TaAl12 (Im-3) by r²SCAN -> reflectance at a wavelength of 450 nm 73 %, reflectance at a wavelength of 550 nm 70 %, reflectance at a wavelength of 633 nm 73 %, reflectance at a wavelength of 650 nm 73 %
Sr$_2$Cu$_3$Ge$_5$ (strontium copper germanide) (#72) by r²SCAN -> reflectance at a wavelength of 450 nm 51 %, reflectance at a wavelength of 550 nm 52 %, reflectance at a wavelength of 633 nm 52 %, reflectance at a wavelength of 650 nm 53 %
ScRh3B2 (P6/mmm) by r²SCAN -> reflectance at a wavelength of 450 nm 42 %, reflectance at a wavelength of 550 nm 45 %, reflectance at a wavelength of 633 nm 51 %, reflectance at a wavelength of 650 nm 52 %
intermetallic Mn$_5$Co$_3$ (#65) by r²SCAN -> reflectance at a wavelength of 450 nm 53 %, reflectance at a wavelength of 550 nm 51 %, reflectance at a wavelength of 633 nm 55 %, reflectance at a wavelength of 650 nm 57 %
intermetallic Sc$_4$Ag$_3$Zn (#123) by r²SCAN -> reflectance at a wavelength of 450 nm 41 %, reflectance at a wavelength of 550 nm 36 %, reflectance at a wavelength of 633 nm 46 %, reflectance at a wavelength of 650 nm 48 %
antiperovskite Ti₃TlN by r²SCAN -> reflectance at a wavelength of 450 nm 54 %, reflectance at a wavelength of 550 nm 54 %, reflectance at a wavelength of 633 nm 45 %, reflectance at a wavelength of 650 nm 44 %
La$_2$Ru$_{12}$P$_7$ (lanthanum ruthenium phosphide) (#174) by r²SCAN -> reflectance at a wavelength of 450 nm 51 %, reflectance at a wavelength of 550 nm 52 %, reflectance at a wavelength of 633 nm 53 %, reflectance at a wavelength of 650 nm 53 %
intermetallic LaYGa$_6$ (#187) by r²SCAN -> reflectance at a wavelength of 450 nm 63 %, reflectance at a wavelength of 550 nm 68 %, reflectance at a wavelength of 633 nm 69 %, reflectance at a wavelength of 650 nm 69 %
VIrAl2 (Fm-3m) by r²SCAN -> reflectance at a wavelength of 450 nm 38 %, reflectance at a wavelength of 550 nm 32 %, reflectance at a wavelength of 633 nm 28 %, reflectance at a wavelength of 650 nm 27 %
intermetallic Pd$_{15}$AgBi$_4$ (#123) by r²SCAN -> reflectance at a wavelength of 450 nm 64 %, reflectance at a wavelength of 550 nm 67 %, reflectance at a wavelength of 633 nm 67 %, reflectance at a wavelength of 650 nm 67 %
intermetallic Y$_2$Pd$_5$Ga$_4$ (#69) by r²SCAN -> reflectance at a wavelength of 450 nm 38 %, reflectance at a wavelength of 550 nm 50 %, reflectance at a wavelength of 633 nm 59 %, reflectance at a wavelength of 650 nm 59 %
Pd$_2$Pt$_5$B$_2$ (palladium platinum boride) (#2) by r²SCAN -> reflectance at a wavelength of 450 nm 52 %, reflectance at a wavelength of 550 nm 60 %, reflectance at a wavelength of 633 nm 65 %, reflectance at a wavelength of 650 nm 66 %